- cubic La12Ni6Zn (Im-3, no. 204): r²SCAN imaginary part of the dielectric constant due to interband transitions at 0.5 eV 93, imaginary part of the dielectric constant due to interband transitions at 0.75 eV 67, imaginary part of the dielectric constant due to interband transitions at 1 eV 54, imaginary part of the dielectric constant due to interband transitions at 1.25 eV 37, imaginary part of the dielectric constant due to interband transitions at 1.5 eV 28, imaginary part of the dielectric constant due to interband transitions at 2 eV 16